| crystal | system | theory | remark | result |
|---|---|---|---|---|
| interstitial O near the interface of SiO2 on Si(001) | 0.4 Å into the Si from interface 1, bonded to 2 Si at charge +2, bonded to 2 Si at charge -2 | hybrid DFT (HSE06) | one site in one model; includes a wider rearrangement of the stack; its rebonding leaves an atom further out short of a bond; the defect moves or rebonds away from this site; its depth differs with its charge; this method missed its lab check | effective Hubbard correlation energy U of the defect at charge 0 5.88 eV |
| nitrogen vacancy (V_N) in the vicinity of the Si₃N₄/Si(111) interface | layer: amorphous Si₃N₄, distance from interface 1: 0.8 Å, bonded atoms: 3 Si | HISS | one site in one model; the same calculation in HSE06 missed its lab check | effective Hubbard correlation energy U of the defect at charge 0 -0.47 eV |
| O-vacancy defect near the HfO₂(100) (orthorhombic)/Al₂O₃ (amorphous) interface | layer: amorphous Al₂O₃, distance from interface 2: 0.1 Å, bonded atoms: 2 Al + 2 Hf | TASK | one site in one model; the same calculation in HSE06 missed its lab check | effective Hubbard correlation energy U of the defect at charge 0 1.07 eV; effective Hubbard correlation energy U of the defect at charge -1 0.41 eV |
| H interstitial near the Si(001) interface with Al₂O₃ | lower Si(001)/Al₂O₃ interface 2, 7.9 Å into the Si, charge +1 bonded to 2 Si, charge -1 bonded to 1 Si | TASK | one site in one model; its depth differs with its charge; the same calculation in HSE06 missed its lab check | effective Hubbard correlation energy U of the defect at charge 0 -0.10 eV |
| gallium substituting for hafnium near the interface of amorphous HfO₂ on amorphous InGa₃Zn₂O₈ | layer: amorphous HfO₂, distance from interface 1: 1.9 Å, bonded atoms: 6 O | HISS | one site in one model; involves a charge at which the stack's own anions bond to each other; not converged with the cell's size; the same calculation in HSE06 missed its lab check | effective Hubbard correlation energy U of the defect at charge 0 -0.94 eV |
| O_i near the SiO₂/4H-SiC(112̄0) interface | 1.7 Å into the 4H-SiC from interface 2, bonded to 3 Si at charge +2, bonded to 1 C + 1 Si at charge -2 | DFT (r2SCAN) | one site in one model; includes a wider rearrangement of the stack; the same calculation in HSE06 missed its lab check | effective Hubbard correlation energy U of the defect at charge -1 0.03 eV |
| interstitial O near the interface of amorphous HfO2 on amorphous In2O3 | 0.3 Å into the amorphous HfO2 from interface 2, bonded to 1 Hf + 2 O at charge +2, bonded to 3 Hf at charge -2 | hybrid DFT (HSE06) | one site in one model; not converged with the cell's size; its depth differs with its charge; this method missed its lab check | effective Hubbard correlation energy U of the defect at charge 0 1.81 eV |
| aluminum vacancy near the interface of (0001)-oriented Al₀.₂₅Ga₀.₇₅N with Al₂O₃ | d = 6.0 Å from interface 1 into Al₀.₂₅Ga₀.₇₅N, (0001) Ga-face of Al₀.₂₅Ga₀.₇₅N abutting Al₂O₃, NN: 4 N | hybrid DFT (HSE06) | one site in one model; the defect moves or rebonds away from this site; a broken-symmetry spin state; this method missed its lab check | effective Hubbard correlation energy U of the defect at charge +2 0.12 eV; effective Hubbard correlation energy U of the defect at charge +1 -0.34 eV |
| single As vacancy near where HfO₂ meets the Ga-terminated (001) face of GaAs | depth 7.6 Å into GaAs from interface 1 (top cation-terminated GaAs(001)/HfO₂ interface), bonded to 4 Ga | HISS | one site in one model; the same calculation in HSE06 missed its lab check | effective Hubbard correlation energy U of the defect at charge +2 -0.33 eV; effective Hubbard correlation energy U of the defect at charge +1 1.09 eV; effective Hubbard correlation energy U of the defect at charge 0 -0.06 eV |
| oxygen interstitial (O_i) in low-density amorphous InGaZnO₄, density 5.53 g/cc | at a site where it rests at charge 0 as a peroxide ion, with O bonded to Zn at 2.06 Å, Ga at 2.28 Å, In at 2.38 Å, and O bonded to Zn at 2.01 Å, In at 2.19 Å | DD-PBE0 | a learned potential made the glass; not checked against measurements, and a related check on crystals missed; a single hole may be bound too weakly; one site in one model | effective correlation energy U_eff 0.02 eV |
| interstitial H near the interface of orthorhombic HfO2(100) on amorphous SiO2 | 2.8 Å into the amorphous SiO2 from interface 2, bonded to 1 O at charge +1, bonded to 1 Hf + 1 Si at charge -1 | TASK | one site in one model; its depth differs with its charge; the same calculation in HSE06 missed its lab check | effective Hubbard correlation energy U of the defect at charge 0 -3.36 eV |
| O₂ molecule at an interstitial site in amorphous InGaZnO with an In:Ga:Zn ratio of 2:1:3 | at a void-edge site hosting molecular O₂ (S = 1) at q = 0, one O coordinated to Zn at 2.39 Å and the other to no metal | hybrid DFT (HSE06) | a learned potential made the glass; not checked against measurements, and a related check on crystals missed; one site in one model; includes a lasting rearrangement of the glass | effective correlation energy U_eff 0.07 eV |
| Cl_i near the a-HfO₂/a-In₃GaZn₂O₈ interface | 0.3 Å from interface 2 on the a-In₃GaZn₂O₈ side, q = +1: 1 O + 1 Zn neighbours, q = -1: 2 Hf + 1 Zn neighbours | DFT (r2SCAN) | one site in one model; includes a wider rearrangement of the stack; the defect moves or rebonds away from this site; not converged with the cell's size; the same calculation in HSE06 missed its lab check | effective Hubbard correlation energy U of the defect at charge 0 -0.87 eV |
| an Al vacancy near the interface of pseudomorphic Al0.25Ga0.75N on GaN(0001) | 3.5 Å into the Al0.25Ga0.75N from interface 2, the N face, (000-1), of GaN against Al0.25Ga0.75N, at a site bonded to 4 N | hybrid DFT (HSE06) | one site in one model; this method missed its lab check | effective Hubbard correlation energy U of the defect at charge -1 0.39 eV; effective Hubbard correlation energy U of the defect at charge -2 0.40 eV |
| interstitial O in amorphous In2O3 | at a site where it rests at charge 0 as a peroxide ion, with O bonded to In at 2.15 Å, In at 2.40 Å, and O bonded to In at 2.20 Å, In at 2.23 Å, In at 2.26 Å | DD-PBE0 | a learned potential made the glass; not checked against measurements, and a related check on crystals missed; a single hole may be bound too weakly; one site in one model; a lower form of another sort isn't counted | effective correlation energy U_eff -1.26 eV |
| C_i near the Al₂O₃/4H-SiC(0001) interface | depth 3.1 Å in the amorphous Al₂O₃ from interface 1 with the Si-face (0001) 4H-SiC, bonds to 1 Al and 2 O when charged +2, to 4 Al when charged -4 | HISS | one site in one model; its depth differs with its charge; the same calculation in HSE06 missed its lab check | effective Hubbard correlation energy U of the defect at charge +1 0.00 eV; effective Hubbard correlation energy U of the defect at charge 0 0.79 eV |
| Si vacancy near the SiO₂ interface with fully relaxed (001)-oriented Si₀.₂₅Ge₀.₇₅ | 8.0 Å into Si₀.₂₅Ge₀.₇₅ from interface 1, local environment 3 Ge + 1 Si | TASK | one site in one model; includes a wider rearrangement of the stack; not converged with the cell's size; the same calculation in HSE06 missed its lab check | effective Hubbard correlation energy U of the defect at charge -1 0.34 eV; effective Hubbard correlation energy U of the defect at charge -2 0.40 eV; effective Hubbard correlation energy U of the defect at charge -3 0.38 eV |
| O interstitial in an amorphous In-Zn mixed oxide (In:Zn = 5:1 by moles of metal) | where at net charge 0 the defect is a peroxide dumbbell, its two O ends bound to In at 2.12/2.19 Å and 2.18/2.42 Å respectively | HSE06 (relaxed in HSE06) | a learned potential made the glass; not checked against measurements, and a related check on crystals missed; one site in one model | effective correlation energy U_eff -1.16 eV |
| oxygen vacancy (V_O) in the vicinity of the Al₂O₃/Ge(001) interface | in amorphous Al₂O₃, 6.0 Å from interface 1 (Al₂O₃ on the top Ge(001) surface), site bonded to 3 Al | DFT (r2SCAN) | one site in one model; includes a wider rearrangement of the stack; not converged with the cell's size; a lower structure may be missing; the same calculation in HSE06 missed its lab check | effective Hubbard correlation energy U of the defect at charge +1 -2.14 eV |
| P vacancy (V_P) near the heterojunction of pseudomorphic In₀.₅Ga₀.₅P with GaAs(001) | 0.7 Å into In₀.₅Ga₀.₅P from interface 1, local environment 3 Ga + 1 In | DFT (r2SCAN) | one site in one model; not converged with the cell's size; the same calculation in HSE06 missed its lab check | effective Hubbard correlation energy U of the defect at charge 0 0.11 eV; effective Hubbard correlation energy U of the defect at charge -1 0.51 eV |
| O interstitial in an amorphous In-Zn mixed oxide (In:Zn = 2:1 by moles of metal) | site whose relaxed geometry at charge 0 is a peroxide anion, cation neighbors In at 2.11 and 2.23 Å for one O, Zn at 1.97 Å and In at 2.20 Å for its partner | DD-PBE0 | a learned potential made the glass; not checked against measurements, and a related check on crystals missed; a single hole may be bound too weakly; one site in one model; includes a lasting rearrangement of the glass | effective correlation energy U_eff -0.55 eV |
| interstitial O in amorphous Ga-Zn oxide (Ga:Zn = 1:1) | at a site where it rests at charge 0 as a peroxide ion, with O bonded to Ga at 1.92 Å, Ga at 1.93 Å, and O bonded to Zn at 2.04 Å, Zn at 2.13 Å | hybrid DFT (HSE06) | a learned potential made the glass; not checked against measurements, and a related check on crystals missed; a single hole may be bound too weakly; one site in one model; may include the glass's own relaxation; includes a lasting rearrangement of the glass; a lower form of another sort isn't counted | effective correlation energy U_eff -1.12 eV |
| selenium vacancy near the interface of amorphous Al₂O₃ on monolayer WSe₂ | 1.5 Å into monolayer WSe₂ from interface 2, site bonded to 3 W | r²SCAN+rVV10 | one site in one model; not converged with the cell's size; the same calculation in HSE06 missed its lab check | effective Hubbard correlation energy U of the defect at charge -1 0.48 eV |
| H interstitial near the HfO₂/GaN(0001) interface | 1.2 Å into the GaN from interface 1, the Ga face, (0001), of GaN against HfO2, bonded to 1 N at charge +1, bonded to 1 Ga + 1 Hf at charge -1 | HISS | one site in one model; includes a wider rearrangement of the stack; the H stays a proton, with its electrons on the stack's own atoms; its depth differs with its charge; the same calculation in HSE06 missed its lab check | effective Hubbard correlation energy U of the defect at charge 0 -1.33 eV |